We ran PBEsol on MgZnSn2O6 in R3 (+2% biaxial strain in the (0001) plane) and found that its energy relative to the unstrained structure is 9.263 meV per atom and its average of the two in-plane principal stresses (tension taken as positive) is 6.727 GPa.
We ran PBEsol on NiPdSi in P-62m (+4.5% uniaxial strain along [0001]) (remark: doubtful) and found that its energy relative to the unstrained structure is 5.841 meV per atom.
When ordered K0.5Li0.5NbO3 in C2 (+2.4% biaxial strain in the (001) plane, other dimensions held) is calculated with PET-MAD-S 1.6 (machine-learned potential), the energy relative to the unstrained structure is 11.22 meV per atom and the average of the two in-plane principal stresses (tension taken as positive) is 5.133 GPa.
We ran PET-OMAD-S (machine-learned potential) on PtGe3Se3Te in P4/mmm (+2% uniaxial strain along [110]) and found that its energy relative to the unstrained structure is 1.193 meV per atom and its uniaxial stress (tension positive) is 0.924 GPa.
When zinc-blende aluminum phosphide in F-43m (+2.25% biaxial strain in the (001) plane) is calculated with r2SCAN, the energy relative to the unstrained structure is 8.391 meV per atom and the average of the two in-plane principal stresses (tension taken as positive) is 2.911 GPa.
When ordered In0.5Ga0.5P0.5As0.5 in Pmm2 (+0.75% biaxial strain in the (001) plane) is calculated with MACE-MPA-0+D3(BJ) (machine-learned potential), the energy relative to the unstrained structure is 0.658 meV per atom and the average of the two in-plane principal stresses (tension taken as positive) is 0.568 GPa.
We ran PET-OMAD-S+D3(BJ) (machine-learned potential) on magnesium metasilicate in Pbcn (+2.4% biaxial strain in the (001) plane) and found that its energy relative to the unstrained structure is 8.759 meV per atom and its average of the two in-plane principal stresses (tension taken as positive) is 5.196 GPa.
When ordered In0.25Ga0.75Se0.5S0.5 in P3m1 (+3% uniaxial strain along [1-100], other dimensions held) is calculated with PBE+D3(BJ), the energy relative to the unstrained structure is 5.824 meV per atom and the uniaxial stress (tension positive) is 2.506 GPa.
We ran PBE on layered lithium cobalt oxide (+0.5% uniaxial strain along [0001]) and found that its energy relative to the unstrained structure is 0.070 meV per atom and its uniaxial stress (tension positive) is 0.984 GPa.
We ran PET-OMat-S (machine-learned potential) on Al3YIn2N6 in Cm (+1% biaxial strain in the (001) plane) and found that its energy relative to the unstrained structure is 2.117 meV per atom and its average of the two in-plane principal stresses (tension taken as positive) is 2.479 GPa.
We ran SevenNet-l3i5 (machine-learned potential) on TiTa2NbC4 in Cm (-3% biaxial strain in the (010) plane) and found that its energy relative to the unstrained structure is 38.09 meV per atom and its average of the two in-plane principal stresses (tension taken as positive) is -19.28 GPa.
We ran Buckingham (force field) on TiO2-II in Pbcn (+1% uniaxial strain along [001]) and found that its energy relative to the unstrained structure is 0.850 meV per atom and its uniaxial stress (tension positive) is 2.722 GPa.
When TiSnPb2O6 in R3m (+0.8% uniaxial strain along [0001]) is calculated with PET-OMat-S (machine-learned potential), the energy relative to the unstrained structure is 0.416 meV per atom and the uniaxial stress (tension positive) is 1.206 GPa.
When V2In2O3S3 in C2 (+0.8% biaxial strain in the (001) plane) is calculated with CHGNet 0.3.0 (machine-learned potential), the energy relative to the unstrained structure is 0.485 meV per atom and the average of the two in-plane principal stresses (tension taken as positive) is 0.574 GPa.
We ran PBEsol on GaSc5N6 in P4/mmm (-1% biaxial strain in the (001) plane) and found that its energy relative to the unstrained structure is 3.191 meV per atom and its average of the two in-plane principal stresses (tension taken as positive) is -4.610 GPa.
When TiW2NbSi4 in Pmm2 (+2.4% uniaxial strain along [100], other dimensions held) is calculated with PET-OMat-S (machine-learned potential), the energy relative to the unstrained structure is 5.074 meV per atom and the uniaxial stress (tension positive) is 4.258 GPa.
We ran r2SCAN on ordered Cd0.25Zn0.75O in Pm (+3% biaxial strain in the (001) plane, other dimensions held) (remark: doubtful: it includes the strain energy of another functional's geometry) and found that its energy relative to the unstrained structure is 48.28 meV per atom.
We ran PBEsol on MgZnO2 in P3m1 (+3% uniaxial strain along [0001], other dimensions held) and found that its energy relative to the unstrained structure is 5.502 meV per atom and its uniaxial stress (tension positive) is 5.301 GPa.
When ordered Cd0.5Zn0.5S in P3m1 (+2% biaxial strain in the (0001) plane) is calculated with PET-OMat-S (machine-learned potential), the energy relative to the unstrained structure is 5.950 meV per atom and the average of the two in-plane principal stresses (tension taken as positive) is 1.998 GPa.
We ran r2SCAN on SrCaTi2O6 in Cmmm (+1% biaxial strain in the (001) plane) and found that its energy relative to the unstrained structure is 2.345 meV per atom and its average of the two in-plane principal stresses (tension taken as positive) is 3.186 GPa.
We ran r2SCAN on Ta4ZrC5 in C2/m (+2.4% biaxial strain in the (001) plane, other dimensions held) (remark: doubtful) and found that its energy relative to the unstrained structure is 30.65 meV per atom.
We ran PBE on InTlCu2Se4 in I-4 (+2.4% uniaxial strain along [001]) and found that its energy relative to the unstrained structure is 1.551 meV per atom and its uniaxial stress (tension positive) is 0.847 GPa.
When a sheet of PtPdS4 (+1.5% biaxial strain in its plane) is calculated with PET-MAD-S 1.6 (machine-learned potential), the energy relative to the unstrained structure is 4.155 meV per atom and the mean in-plane stress (σxx + σyy)/2 (negative in compression) is 1.199 N/m.
When Ga3AlN4 in P3m1 (-1.6% uniaxial strain along [0001]) is calculated with GFN1-xTB (tight binding), the energy relative to the unstrained structure is 1.807 meV per atom and the uniaxial stress (tension positive) is -2.838 GPa.